Computed values

formula; case; method; remark; result
In-Zn-O in the amorphous phase (In:Zn at. ratio 2:1); "O atom (of a hydroxyl; neighbours Zn at 2.12 Å (which has 4 O), In at 2.13 Å (5 O), In at 2.25 Å (6 O); H at 1.023 Å; 1.02 Å from the defect) at interstitial H (charge +1; as a hydroxyl; nearest metals In at 2.6 Å, In at 2.7 Å, In at 2.7 Å, Zn at 2.8 Å and In at 2.9 Å), 1 eV smearing, energy calibration from the experimental ZnO peak position"; r²SCAN with a full core hole; "not checked against measurements; a learned potential made the glass; includes a lasting rearrangement of the glass"; "peak cross-section of the O K-edge absorption (1st of 2 peaks) 0.91 Mb; peak cross-section of the O K-edge absorption (2nd of 2 peaks) 1.24 Mb"
low-density a-InGaZnO4 (ρ = 5.53 g/cm³); "O atom (neighbours Ga at 1.83 Å (which has 4 O), Zn at 1.91 Å (4 O), Zn at 1.97 Å (4 O); 2.53 Å from the defect) at an O vacancy (charge 0; the missing O was bonded to 2 In and 2 Zn; nearest metals In at 1.6 Å, In at 1.9 Å, Zn at 2.4 Å, Zn at 3.1 Å and Ga at 3.6 Å), 1 eV smearing, energy calibration from the experimental ZnO peak position"; LAK with a full core hole on r²SCAN geometries; "not checked against measurements; a learned potential made the glass"; "peak cross-section of the O K-edge absorption (1st of 2 peaks) 1.32 Mb; peak cross-section of the O K-edge absorption (2nd of 2 peaks) 0.41 Mb"
Ga2O3 (amorphous); O atom (neighbours Ga at 1.86 Å (which has 4 O), Ga at 1.90 Å (5 O), Ga at 2.02 Å (6 O)), melt-quench model no. 8, without defects, 1 eV smearing, energy calibration from the experimental ZnO peak position; r²SCAN with a full core hole; "not checked against measurements; a learned potential made the glass"; "peak cross-section of the O K-edge absorption (1st of 3 peaks) 1.21 Mb; peak cross-section of the O K-edge absorption (2nd of 3 peaks) 1.19 Mb; peak cross-section of the O K-edge absorption (3rd of 3 peaks) 0.34 Mb"
In-Zn-O in the amorphous phase (In:Zn at. ratio 5:1); "O atom (neighbours Zn at 2.00 Å (which has 5 O), In at 2.09 Å (6 O), In at 2.12 Å (6 O); 2.66 Å from the defect) at an O vacancy (charge +2; the missing O was bonded to 4 In; nearest metals In at 2.0 Å, In at 2.5 Å, In at 2.9 Å, In at 3.0 Å and Zn at 3.2 Å), 1 eV smearing, energy calibration from the experimental ZnO peak position"; r²SCAN with half a core hole; "not checked against measurements; a learned potential made the glass; includes a lasting rearrangement of the glass"; "peak cross-section of the O K-edge absorption (1st of 2 peaks) 0.93 Mb; peak cross-section of the O K-edge absorption (2nd of 2 peaks) 0.85 Mb"
amorphous 2:1:1 indium-gallium-zinc oxide; "O atom (neighbours Ga at 1.94 Å (which has 5 O), Zn at 2.04 Å (4 O), Zn at 2.13 Å (4 O), In at 2.16 Å (4 O); 2.65 Å from the defect) at an O vacancy (charge 0; the missing O was bonded to 3 In and 1 Zn; nearest metals In at 1.8 Å, In at 2.0 Å, Zn at 2.1 Å, In at 2.6 Å and Ga at 3.3 Å), 1 eV smearing, energy calibration from the experimental ZnO peak position"; LAK with a full core hole on r²SCAN geometries; "not checked against measurements; a learned potential made the glass"; "peak cross-section of the O K-edge absorption (1st of 4 peaks) 0.99 Mb; peak cross-section of the O K-edge absorption (2nd of 4 peaks) 0.72 Mb; peak cross-section of the O K-edge absorption (3rd of 4 peaks) 0.44 Mb; peak cross-section of the O K-edge absorption (4th of 4 peaks) 0.58 Mb"
amorphous 3:2:1 indium-gallium-zinc oxide; O atom (neighbours Ga at 1.84 Å (which has 5 O), In at 2.03 Å (5 O), In at 2.15 Å (6 O)), melt-quench model no. 4, without defects, 1 eV smearing, energy calibration from the experimental ZnO peak position; r²SCAN with a full core hole; "not checked against measurements; a learned potential made the glass"; "peak cross-section of the O K-edge absorption (1st of 2 peaks) 0.81 Mb; peak cross-section of the O K-edge absorption (2nd of 2 peaks) 1.19 Mb"
In-Ga-O in the amorphous phase (In:Ga at. ratio 2:1); "O atom (neighbours Ga at 1.85 Å (which has 4 O), In at 2.19 Å (5 O), In at 2.20 Å (6 O), In at 2.39 Å (6 O); 2.52 Å from the defect) at an O vacancy (charge +2; the missing O was bonded to 3 In; nearest metals In at 1.8 Å, In at 2.1 Å, In at 2.5 Å, In at 3.3 Å and Ga at 3.3 Å), 1 eV smearing, energy calibration from the experimental ZnO peak position"; r²SCAN with half a core hole; "not checked against measurements; a learned potential made the glass; includes a lasting rearrangement of the glass"; "peak cross-section of the O K-edge absorption (1st of 4 peaks) 1.21 Mb; peak cross-section of the O K-edge absorption (2nd of 4 peaks) 0.90 Mb; peak cross-section of the O K-edge absorption (3rd of 4 peaks) 0.81 Mb; peak cross-section of the O K-edge absorption (4th of 4 peaks) 0.41 Mb"
amorphous Ga-Zn oxide (Ga:Zn = 1:1); O atom (neighbours Ga at 1.84 Å (which has 4 O), Zn at 1.90 Å (4 O), Zn at 1.96 Å (4 O)), defect-free, quenched sample 5, 1 eV broadening, energy scale calibrated to ZnO's measured peak; r²SCAN with half a core hole; "not checked against measurements; a learned potential made the glass"; "peak cross-section of the O K-edge absorption (1st of 3 peaks) 1.15 Mb; peak cross-section of the O K-edge absorption (2nd of 3 peaks) 1.28 Mb; peak cross-section of the O K-edge absorption (3rd of 3 peaks) 0.51 Mb"
Ga-Zn-O in the amorphous phase (Ga:Zn at. ratio 2:1); "O atom (neighbours Ga at 1.89 Å (which has 4 O), Ga at 1.92 Å (4 O), Ga at 1.94 Å (4 O); 2.19 Å from the defect) at an O vacancy (charge +2; the missing O was bonded to 3 Ga; nearest metals Ga at 1.7 Å, Ga at 1.9 Å, Ga at 2.5 Å, Ga at 3.3 Å and Zn at 3.3 Å), 1 eV smearing, energy calibration from the experimental ZnO peak position"; LAK with a full core hole on r²SCAN geometries; "not checked against measurements; a learned potential made the glass; includes a lasting rearrangement of the glass"; "peak cross-section of the O K-edge absorption (1st of 2 peaks) 1.40 Mb; peak cross-section of the O K-edge absorption (2nd of 2 peaks) 0.59 Mb"
amorphous 2:1:3 indium-gallium-zinc oxide; "O atom (neighbours Zn at 1.88 Å (which has 4 O), Zn at 1.91 Å (4 O), Zn at 1.93 Å (4 O); 2.98 Å from the defect) at an O vacancy (charge 0; the missing O was bonded to 2 In, 1 Ga and 1 Zn; nearest metals In at 2.3 Å, In at 2.4 Å, Zn at 2.5 Å, Ga at 3.0 Å and Zn at 3.2 Å), 1 eV smearing, energy calibration from the experimental ZnO peak position"; r²SCAN with half a core hole; "not checked against measurements; a learned potential made the glass"; "peak cross-section of the O K-edge absorption (1st of 2 peaks) 1.36 Mb; peak cross-section of the O K-edge absorption (2nd of 2 peaks) 0.58 Mb"
amorphous In-Ga-Zn oxide (In:Ga:Zn = 2:3:1); O atom (neighbours Zn at 2.03 Å (which has 5 O), In at 2.11 Å (6 O), In at 2.12 Å (5 O), In at 2.34 Å (6 O)), defect-free, quenched sample 7, 1 eV broadening, energy scale calibrated to ZnO's measured peak; LAK with a full core hole on r²SCAN geometries; "not checked against measurements; a learned potential made the glass"; "peak cross-section of the O K-edge absorption (1st of 3 peaks) 1.06 Mb; peak cross-section of the O K-edge absorption (2nd of 3 peaks) 0.86 Mb; peak cross-section of the O K-edge absorption (3rd of 3 peaks) 0.32 Mb"
amorphous 1:4:1 indium-gallium-zinc oxide; "O atom (neighbours Ga at 1.79 Å (which has 4 O), Ga at 1.84 Å (4 O), Ga at 1.93 Å (5 O); 2.23 Å from the defect) at an O vacancy (charge +2; the missing O was bonded to 3 Ga; nearest metals Ga at 2.4 Å, Ga at 2.7 Å, Ga at 2.9 Å, Ga at 3.3 Å and Ga at 3.5 Å), 1 eV smearing, energy calibration from the experimental ZnO peak position"; LAK with a full core hole on r²SCAN geometries; "not checked against measurements; a learned potential made the glass"; "peak cross-section of the O K-edge absorption (1st of 3 peaks) 1.29 Mb; peak cross-section of the O K-edge absorption (2nd of 3 peaks) 1.05 Mb; peak cross-section of the O K-edge absorption (3rd of 3 peaks) 0.52 Mb"
In-Ga-O in the amorphous phase (In:Ga at. ratio 1:5); mean spectrum of 8 random O atoms, melt-quench model no. 7, without defects, 1 eV smearing, energy calibration from the experimental ZnO peak position; r²SCAN with a full core hole; "not checked against measurements; a learned potential made the glass"; "peak cross-section of the O K-edge absorption (1st of 2 peaks) 1.02 Mb; peak cross-section of the O K-edge absorption (2nd of 2 peaks) 0.76 Mb"
amorphous 10:1:1 indium-gallium-zinc oxide; O atom (neighbours Zn at 2.02 Å (which has 4 O), In at 2.05 Å (5 O), In at 2.12 Å (6 O)), melt-quench model no. 6, without defects, 1 eV smearing, energy calibration from the experimental ZnO peak position; r²SCAN with half a core hole; "not checked against measurements; a learned potential made the glass"; "peak cross-section of the O K-edge absorption (1st of 2 peaks) 0.93 Mb; peak cross-section of the O K-edge absorption (2nd of 2 peaks) 1.13 Mb"
Ga-Zn-O in the amorphous phase (Ga:Zn at. ratio 5:1); O atom (neighbours Ga at 1.75 Å (which has 4 O), Ga at 1.78 Å (4 O)), melt-quench model no. 5, without defects, 1 eV smearing, energy calibration from the experimental ZnO peak position; r²SCAN with a full core hole; "not checked against measurements; a learned potential made the glass"; "peak cross-section of the O K-edge absorption (1st of 5 peaks) 0.86 Mb; peak cross-section of the O K-edge absorption (2nd of 5 peaks) 0.95 Mb; peak cross-section of the O K-edge absorption (3rd of 5 peaks) 0.50 Mb; peak cross-section of the O K-edge absorption (4th of 5 peaks) 0.50 Mb; peak cross-section of the O K-edge absorption (5th of 5 peaks) 0.41 Mb"
amorphous In-Ga-Zn oxide (In:Ga:Zn = 1:1:4); "O atom (neighbours Ga at 1.90 Å (which has 4 O), Ga at 1.91 Å (4 O), Zn at 1.95 Å (4 O), Zn at 2.27 Å (4 O); 1.59 Å from the defect) at an O vacancy (charge +2; the missing O was bonded to 1 In, 1 Ga and 2 Zn; nearest metals Zn at 2.1 Å, Zn at 2.3 Å, Ga at 2.3 Å, In at 2.6 Å and Ga at 2.9 Å), 1 eV broadening, energy scale calibrated to ZnO's measured peak"; LAK with a full core hole on r²SCAN geometries; "not checked against measurements; a learned potential made the glass"; "peak cross-section of the O K-edge absorption (1st of 3 peaks) 1.40 Mb; peak cross-section of the O K-edge absorption (2nd of 3 peaks) 0.96 Mb; peak cross-section of the O K-edge absorption (3rd of 3 peaks) 0.38 Mb"